{"formula": "Ta3MnFe8", "sg": "R3m", "case": "(11-20) surface", "xc": "r²SCAN", "surface energy per unit area [J m⁻²]": 2.82}
{"formula": "Sr₄As₂O", "sg": "I4/mmm", "case": "(001) surface plane", "xc": "r²SCAN", "surface energy per unit area [J m⁻²]": 0.56}
{"formula": "ScHfN₂", "sg": "P6₃/mmc", "case": "(20-21) surface plane", "xc": "r²SCAN", "surface energy per unit area [J m⁻²]": 2.01}
{"formula": "TiWB", "sg": "Cmcm", "case": "(010) surface", "xc": "r²SCAN", "surface energy per unit area [J m⁻²]": 3.07}
{"formula": "Ca₂InRuO₆", "sg": "C2/m", "case": "(111) surface plane", "xc": "r²SCAN", "surface energy per unit area [J m⁻²]": 1.24}
{"formula": "SrRh₁₂B₆", "sg": "R-3m", "case": "(11-23) surface plane", "xc": "r²SCAN", "surface energy per unit area [J m⁻²]": 2.06}
{"formula": "PrFeGe₃", "sg": "I4mm", "case": "(112) surface plane", "xc": "r²SCAN", "surface energy per unit area [J m⁻²]": 1.02}
{"formula": "Cs2Rb2O", "sg": "Pbam", "case": "(010) surface", "xc": "r2SCAN+rVV10", "surface energy per unit area [J m⁻²]": 0.11}